DFT results

crystal  space group  case  functional  remark  result
Y₄SiAs₂Se(100) slab  I4̄m2, #119  11.5 Å film  DFT (r2SCAN)  -  density of electronic states g(E) within roughly 0.2 eV on either side of the Fermi level 0.113 states/eV per atom
Ca₂AgGaN (calcium silver gallium nitride)  P2₁/m, #11  (010) surface plane, 5.4 Å film  r²SCAN+SOC  -  density of electronic states g(E) within roughly 0.2 eV on either side of the Fermi level 0.361 states/eV per atom
TiCoGe₂ (titanium cobalt germanide)  P4/nmm, #129  (100) surface plane, 5.5 Å film  DFT (LDA)  -  density of electronic states g(E) within roughly 0.2 eV on either side of the Fermi level 0.815 states/eV per atom
InAlTe₃ (indium aluminum telluride)  P2₁/c, #14  (010) surface plane, 12.2 Å film  DFT (PBEsol)  -  conduction band minimum below the vacuum level 4.66 eV
RbK₂BiI₆ (rubidium potassium bismuth iodide)  R3, #146  -  DD-RSH-CAM  -  computed largest gap near EF 4.936 eV; computed E_LUMO − E_HOMO 4.936 eV
BaYPt2  P4/mmm  -  DFT (PBEsol)  -  mean atomic volume 23.4 Å3/atom
Ca8As5P  I-4  neutral Ca vacancy (site 2 of 2), 28-atom cell, from the pure elements  DFT (PBEsol)  doubtful: a reported test of magnetic order or of stability may not show what is said of it  energy of formation 2.82 eV
Ba2Pd6CuP  R-3m  -  DFT (PBEsol)  -  density of electronic states g(E) within roughly 0.2 eV on either side of the Fermi level 0.274 states/eV per atom; GH 29.26 GPa; polycrystalline Young's modulus (Hill) 79.94 GPa; elastic stiffness constant C11 147.6 GPa; elastic stiffness constant C12 75.47 GPa; elastic stiffness constant C13 79.14 GPa
MnFeBr₄ (manganese iron bromide)  R3̄m, #166  Cl atom occupying a Br lattice site (next to 3 Mn), 1 in 16  r²SCAN+rVV10  doubtful: the cells may be in different spin or electronic states, so their differences needn't come from the stated change  density of electronic states g(E) within roughly 0.4 eV on either side of the Fermi level 0.247 states/eV per atom
TaPd₆Te (tantalum palladium telluride)  P4/mmm, #123  -  TM  -  density of electronic states g(E) within roughly 0.4 eV on either side of the Fermi level 0.520 states/eV per atom
TiMn2S6  C2/m  sheet, 2 layers  r²SCAN+rVV10  -  mean distance to the closest neighbouring atom 2.346 Å; thickness excluding van der Waals radii 8.666 Å; average interlayer spacing 5.853 Å
LaRhPdIn2  P4/nmm  (100) surface, 9.1 Å film  BLYP  -  workfunction 3.46 eV